crystal; symmetry; functional; result
Ag3RuI2F6; #12; r²SCAN; "energy above hull 0.0 meV/atom; cohesive energy 3.23 eV/atom; density 5.39 g/cm³; formation energy with spin-orbit coupling -1.337 eV/atom"
MnFe2F6; #136; r2SCAN+U; "largest spin moment within a sphere 4.22 μB; mean spin splitting in the top 1 eV of filled states 0.046 eV; mean spin splitting in the bottom 1 eV of empty states 0.019 eV; best other order less best altermagnet 3.6 meV per magnetic atom"
Mg2RhAu5; #55; r²SCAN; resistivity times mean free path along worst axis 28.7 ×10⁻¹⁶ Ω m²
Bi2Pd(SeO3)4; P21/c; r²SCAN; "gap slope with pressure 70.6 meV/GPa; calculated gap slope with log volume -2.69 eV; calculated least direct gap slope with log volume -3.18 eV; hydrostatic bulk modulus 38.1 GPa"
RbMgVCl6; #5; r2SCAN+U+rVV10; volume 27.9 Å³ per atom
Ba8CaAu4; #12; r²SCAN; calculated band gap with spin-orbit coupling 0.00 eV
C15H18O4S; P-1; r2SCAN+rVV10; "field gradient Vzz (S) -20.1 ×10²¹ V/m²; field gradient's asymmetry (S) 0.19; quadrupole coupling size (S) 33.7 MHz; highest NQR line (S) 17.0 MHz"
C10H8AgClN2; C2/c; r2SCAN+rVV10 shifted to the HSE06 gap; "calculated onset above band gap 0.02 eV; onset of direct absorption at 10 per μm 4.02 eV; direct absorption at 589 nm 0.00 per μm; efficiency of an ideal solar cell 0.5 μm thick by direct absorption 8.4 %"
Ni6ZnAl; #123; r²SCAN; "states at the Fermi level per eV per atom of its element (Ni 3d) 0.59; states at the Fermi level per eV per atom of its element (Zn 3d) 0.023; states at the Fermi level per eV per atom of its element (Al 3p) 0.14"
V2FeB2; #127; r²SCAN; formation energy -0.68 eV per atom
ordered In0.5Al0.5F2; #140; r²SCAN; "mean Bader basin volume (In) 25.6 Å³; mean Bader basin volume (Al) 3.0 Å³; mean Bader basin volume (F) 13.4 Å³"
Ag2In2Te3S; #5; r2SCAN+rVV10; "elastic constant (C44) 18.6 GPa; elastic constant (C55) 12.2 GPa; elastic constant (C66) 21.6 GPa; elastic constant (C15) -6.3 GPa; elastic constant (C25) 1.1 GPa; elastic constant (C35) 4.4 GPa"
Rb4InI5; I4; r2SCAN+rVV10 shifted to the HSE06 gap; "onset of direct absorption at 1 per μm 3.51 eV; calculated onset above band gap 0.01 eV; onset of direct absorption at 10 per μm 3.51 eV; direct absorption at 589 nm 0.00 per μm; efficiency of an ideal solar cell 0.5 μm thick by direct absorption 1.2 %"
RbLi(NH2)2; Pnma; r2SCAN+rVV10; "gap slope with pressure 160 meV/GPa; calculated gap slope with log volume -3.96 eV; calculated least direct gap slope with log volume -3.96 eV; hydrostatic bulk modulus 24.8 GPa"
Nb7V; I4/mmm; r²SCAN; formation energy 0.02 eV per atom
CrSnS3; #148; r2SCAN+rVV10 shifted to the HSE06 gap; "refractive index at long wavelengths 3.11; electronic permittivity 9.68; refractive index at 589 nm 3.75; birefringence at long wavelengths 0.048; birefringence at 589 nm 0.188; onset of direct absorption at 1 per μm 1.54 eV"
LiWSb2O8; Cmmm; r2SCAN+U; formation energy -1.85 eV per atom
VFeGe; Ima2; r²SCAN; "electrons per atom (filled shells, Ge 4p) 3.2; band centre from the Fermi level (filled shells, Ge 4p) -4.08 eV"
MgHfCu2; Fm-3m; r²SCAN; bulk modulus 116 GPa
Cs2RbKI4; P2/m; r2SCAN+rVV10; volume 50.9 Å³ per atom
Ge2As2Se5; #164; r2SCAN+rVV10; "hole mass (in the ab plane) 0.25 m_e; hole mass (along c) 0.77 m_e"
Sr2Ag4InAl3; #115; r²SCAN; "interband ε2 (3 eV) 3.7; interband ε2 (5 eV) 4.1"
Sr3Cu4Ga4; #71; r²SCAN; "colour CIELAB (L*) 85; colour CIELAB (a*) -3; colour CIELAB (b*) 7; colour CIELAB (C*) 7"
Tm6CoBi2; P-62m; r2SCAN+rVV10; "mean Bader charge (Tm) 1.10 e; mean Bader charge (Co) -2.71 e; mean Bader charge (Bi) -1.95 e"